1. α-cristobalite SiO2(101) with 4.9 single silanols per nm², band of the O-H stretch of weakly hydrogen-bonded OH bonded to Hf and Si (one mode per cell) at the reacting site after the step O-HfI3* + H2S → O-HfI2(SH)* + HI (earlier: HfI4 binds at O-H and loses I as HI), 1.6 nm² cell: rev-vdW-DF2 (remark: such values missed their lab check in r2SCAN+rVV10; the product may have lower forms) ω_harm 3461 1/cm
2. reactant complex of the gas-phase abstraction Rh(EtCp)(CO)2 + O → Rh(cyclo[C(CH2CH2)CHCHCHCH])(CO)2 + OH, triplet electronic state: ωB97X-D3(BJ) molar entropy at 298 K and 1 bar referenced to the isolated reactants -117.9 J/(mol K), r(Rh–O) for the extra bond linking the two reactants 2.28 Å, Rh–O Mayer BO (additional inter-reactant bond) 0.61, net Hirshfeld charge on the first reactant moiety 0.32 e, fragment spin population of reactant 1 0.64
3. zinc-blende GaAs (F4̄3m, no. 216), vacancy–tin complex (V_{Ga}–Sn_{Ga}), net spin moment: 1 μB for charge -1, 0 μB for charge -2: DD-r2SCAN ΔQ in the one-dimensional configuration coordinate diagram (-1/-2) 2.97 amu^½ Å, largest atom displacement on changing charge state, -1/-2 0.20 Å
4. free-standing (101) slab of monoclinic (P21/c) ZrO₂ with 8 cation layers, H₂O coverage of 2 per 42 Å² on each side: r2SCAN+rVV10 (remark: not checked against measurements) mean cation–anion bond length in cation layer 1 (numbered from the surface, average of the two faces) 2.089 Å, mean cation–anion bond length in cation layer 2 (numbered from the surface, average of the two faces) 2.146 Å, mean cation–anion bond length in cation layer 3 (numbered from the surface, average of the two faces) 2.139 Å, mean cation–anion bond length in cation layer 4 (numbered from the surface, average of the two faces) 2.142 Å
5. a free-standing (101) film of 6 cation layers cut from tetragonal (P42/nmc) ZrO2, indexed on a 3.6 × 3.6 × 5.2 Å cell, 1×2 cell, bare, doped with 2 Al for Zr and 1 O vacancy per 91 Å² cell, dopants in the outermost cation layer: one-shot HSE06 on r2SCAN+rVV10 orbitals and geometries (remark: not checked against measurements; the k-mesh can miss a band edge) ionization energy of the surface near the dopants 8.03 eV, ionisation energy of the far face 7.96 eV, E_vac − E_CBM at the surface near the dopants 2.43 eV, electron affinity of the far surface 2.36 eV, calculated VBM–CBM gap (counting any surface states) 5.6 eV
6. alpha-Al₂O₃, magnesium–gallium complex (Mg_{Al}–Ga_{Al}), charge +2, spin 3/2, about C1 symmetry, nucleus: O with 4 Al at 1.87 to 2.02 Å, 4.47 Å from the atom with the most spin: PBEsol on HSE06 geometries ¹⁷O A_iso -4.16 MHz, A_dip(¹⁷O) (A∥ = A_iso + 2A_dip) -8.58 MHz, nuclear quadrupole coupling constant of ¹⁷O -1.15 MHz, Voronoi spin population of the atom 0.158 electrons
7. elementary step Ir(CH₂CHCH₂)(CO)₃* → Ir(CH₂CCH₂)(CO)₃* + H* on CH₂CHCH₂-covered Ir(111) with 3.1 preadsorbed CH₂CHCH₂ per nm², in-plane cell area 1.61 nm²: harmonic transition-state theory on RPBE//rev-vdW-DF2 (remark: the barrier may be far too high, as the path may not begin at the reactant's lowest pose; may be too fast, as any rise to the separated fragments isn't counted) log₁₀ of the reaction probability per gas-surface collision at 300 °C, without blocking by the layer -15.4
8. wet-etch step in which OH⁻ cleaves the Ge-O bond of GeH(SiH₃)₂-OH, a cluster representing SiGe, in aqueous solution, with 3 extra explicit water molecules and 1 M etchant, via an associative route: ωB97M-V/SMD//B3LYP-D4 (remark: this method missed its lab check) ΔG‡(25 °C, largest rise from reactants or any earlier minimum) 36.9 kJ/mol, log10 of the Eyring rate constant per bond (s⁻¹) at 25 °C and 1 M etchant 6.3, log_10 of the second-order transition-state theory rate constant per bond in M⁻¹ s⁻¹ (25 °C, dilute limit) 6.3
9. ordered AlSb₀.₅As₀.₅ (P4̄m2, no. 115), gold-on-aluminum substitution (Au_{Al}), atomically ordered alloy: HSE06 maximum stable charge state 0.00 e
10. AsH3 adsorbed on hydroxylated wurtzite ZnO(0001), with 5.6 bridging OH per nm², coverage 0.92 per nm², intact: r2SCAN+rVV10 (remark: the slab has an unscreened polarization field) shortest As-Zn bond length between adsorbate and surface 3.08 Å, maximum adsorption-induced As–H bond length change 0.007 Å
11. Si(111) slab with I surface coverage of 5.2 atoms per square nanometre, built from the bare (2×2) surface with adatoms and rest atoms, removal of one surface atom as SiI2(g), surface area of 1.53 nm² per cell: RPBE//r2SCAN+rVV10 (remark: not checked against measurements; a rebuilt layer, which a real surface needn't reach; an upper bound) ΔE_removal at the most favorable site found, with any ligands drawn from the surface 2.37 eV
12. germanium (100)-(2×1) surface with one OH group and one hydrogen atom per dimer and the groups lined up on one side of the row, band of the bend of OH bonded to Ge (the higher in wavenumber of 2 such; 2 modes per cell) at the reacting site after the step O-H* + SiMe3(NMe2) → O-SiMe3* + HNMe2, in-plane cell area of 1.3 nm²: r2SCAN+rVV10 (remark: not checked against measurements; the product may have lower forms) surface-normal component of the infrared intensity per cell 92 km/mol